DFT results

| Crystal | Case | Method | Remark | Result |
|---|---|---|---|---|
| amorphous AlOF | ligand transfer F* + SiHCl(CH3)2 → H* + SiFCl(CH3)2, which hands H to a top Al atom (originally bonded to 4 F and 2 O), 1.39 nm² cell | HSE06-D3(BJ)//r2SCAN+rVV10 | r2SCAN+rVV10 missed its lab check on barriers; a lower path may exist; includes a rearrangement after desorption; one site of one small amorphous model; the barrier may be largely the molecule's release from another site; the starting site has a lower form | effective activation energy Ea,eff (largest uphill climb from any state to a later one, desorption included) 1.86 eV |
| atomic O on the ferromagnetic Ni(100) surface | 1.8 O atoms/nm², most stable site | rev-vdW-DF2 | - | z(O) − z(top atoms of clean surface) 0.90 Å; shortest d(O–Ni) 1.94 Å; partial charge on O from Bader analysis -0.91 e; change in the total magnetic moment of the slab -0.2 μB |
| Al(CH3)2Cl(ads) → Al(CH3)2(ads) + Cl(ads) on Al3Ta(110) (Al termination, I precoverage 5.7 nm⁻²) | 1.4 nm² surface supercell | harmonic transition-state theory on RPBE//rev-vdW-DF2 | the layer rearranges into a higher form than its reference, and a lower one may exist; any barrier to entering the layer is left out; may be too fast, as any rise to the separated fragments isn't counted | log10 of the reactive sticking coefficient at 300 °C, neglecting site blocking by the layer -11.7 |
| non-crystalline La2Si2O7 | reaction Si-O + H2 → Si-H + H-O of one molecule with one Si-O bond, one reaction site chosen for a low transition state: 1.59 Å bond, attacked Si 4-fold coordinated by O, leaving O linked to 1 Si and 2 La, making angles of 94° and 114° with the bond | r2SCAN on r2SCAN+rVV10 geometries | barely checked against measurements; a learned potential made the glass; other bonds change too; probably about 0.2 eV too low, to judge by coupled cluster on molecules; the search is unsure in glasses with a metal; the attacked bond doesn't fully break | transition-state energy relative to the gas-phase molecule and pristine glass 1.34 eV; ETS − E(lowest state of the molecule beside the bond) 1.31 eV |